Calculated properties

DFT-PBEsol predicts that Sn5Mg in Cmmm, #65 has a density of states within about 0.2 eV of the Fermi level of 0.460 states/eV per atom.